First-principles data

Within optB88-vdW//rev-vdW-DF2, the reaction Ir(CH2CHCHCH2)(Cp)* → Ir(Cp)* + CH2CHCHCH2* on Ir(100) (remark: the same calculation in rev-vdW-DF2 missed its lab check; the path may rise further; only an estimate, as no saddle converged) is found to have an activation barrier from the adsorbed reactant of 1.67 eV and an energy of the transition state relative to the gas-phase reactant of 0.23 eV.